According to PET-OMAD-S (machine-learned potential), Si₂GeSn [Ama2] has a G_VRH of 31.38 GPa, an E_VRH of 80.81 GPa, a ν (Hill average) of 0.288, an empirical Vickers hardness estimate of 4.738 GPa, a longitudinal wave speed cL in a polycrystal of 4.947 km/s and a transverse sound velocity vt of the polycrystalline aggregate of 2.701 km/s.

At the PET-OMAD-S (machine-learned potential) level, Cd₄HgS₂Se₃ [Cm] shows a G_VRH of 14.51 GPa, an E_VRH of 39.94 GPa, a ν (Hill average) of 0.377, a longitudinal wave speed cL in a polycrystal of 3.529 km/s, a transverse sound velocity vt of the polycrystalline aggregate of 1.570 km/s and a Debye temperature from elastic constants of 176.2 K.

According to MACE-MPA-0 (machine-learned potential), In₅P₄Sb [Imm2] has a G_VRH of 24.34 GPa, an E_VRH of 64.32 GPa, a ν (Hill average) of 0.321, an empirical Vickers hardness estimate of 3.675 GPa, a longitudinal wave speed cL in a polycrystal of 4.378 km/s and a transverse sound velocity vt of the polycrystalline aggregate of 2.247 km/s.

According to PET-OMAD-S (machine-learned potential), MgHgS₂ [Pmn2₁] has a G_VRH of 16.02 GPa, an E_VRH of 43.92 GPa, a maximum phonon frequency at Γ (simulation cell) of 345.6 1/cm, a ν (Hill average) of 0.371, a longitudinal wave speed cL in a polycrystal of 3.933 km/s and a transverse sound velocity vt of the polycrystalline aggregate of 1.783 km/s.

At the PBEsol level, Cd₃ZnTeSe₃ [Cm] shows a G_VRH of 17.67 GPa, an E_VRH of 47.66 GPa, a maximum phonon frequency at Γ (simulation cell) of 206.4 1/cm, a formation energy referenced to the I-42m phases of Cd₃ZnTe₄ and Cd₃ZnSe₄ of 8.112 meV/atom, a ν (Hill average) of 0.349 and a longitudinal wave speed cL in a polycrystal of 3.645 km/s.

At the EAM (force field) level, Ta2W3 [P4/mmm] shows a G_VRH of 113.4 GPa, an E_VRH of 296.3 GPa, an elastic modulus C11 of 381.9 GPa, an elastic modulus C12 of 191.1 GPa, an elastic modulus C13 of 192.2 GPa and an elastic modulus C33 of 381.4 GPa. In experiments on Ta0.4W0.6 (alloy, Im-3m), the Young's modulus is 290 GPa (polycrystal, powder metallurgy, read from smoothed curve).

According to PET-OMat-S (machine-learned potential), FeRu4CoAl6 [Amm2] (remark: not the ground state) has a G_VRH of 85.71 GPa, an E_VRH of 222.2 GPa, a maximum phonon frequency at Γ (simulation cell) of 353.0 1/cm, a formation energy referenced to the Cmmm phases of Fe₅CoAl₆ and Ru₅CoAl₆ of -12.03 meV/atom, a ν (Hill average) of 0.296 and a longitudinal wave speed cL in a polycrystal of 6.422 km/s.

According to SevenNet-l3i5 (machine-learned potential), ZrTi₇O₄ [P3m1] has a G_VRH of 90.88 GPa, an E_VRH of 235.0 GPa, a maximum phonon frequency at Γ (simulation cell) of 463.5 1/cm, a formation energy referenced to the P-3m1 phases of Ti₂O and Zr₂O of 0.030 meV/atom, a ν (Hill average) of 0.293 and a longitudinal wave speed cL in a polycrystal of 7.624 km/s.

According to PET-MAD-S 1.6 (machine-learned potential), MgRuAs [P-62m] has a G_VRH of 74.53 GPa, an E_VRH of 187.0 GPa, an elastic modulus C11 of 247.9 GPa, an elastic modulus C12 of 70.27 GPa, an elastic modulus C13 of 78.63 GPa and an elastic modulus C33 of 196.2 GPa.

At the SevenNet-0 (machine-learned potential) level, Sc3IrRhSn [I4/mmm] shows a G_VRH of 25.96 GPa, an E_VRH of 72.52 GPa, a maximum phonon frequency at Γ (simulation cell) of 206.8 1/cm, a formation energy referenced to the P4/mmm phases of Sc₃Ir₂Sn and Sc₃Rh₂Sn of -7.753 meV/atom, a ν (Hill average) of 0.397 and a longitudinal wave speed cL in a polycrystal of 4.356 km/s.

At the PBEsol level, InAl₃As₂Sb₂ [P3m1] shows a G_VRH of 26.72 GPa, an E_VRH of 69.19 GPa, an elastic modulus C11 of 92.88 GPa, an elastic modulus C12 of 41.59 GPa, an elastic modulus C13 of 30.61 GPa and an elastic modulus C33 of 114.5 GPa.

According to SevenNet-l3i5 (machine-learned potential), Ru₃Ni₂Al₅ [P2/m] has a G_VRH of 57.47 GPa, an E_VRH of 158.3 GPa and a ν (Hill average) of 0.377.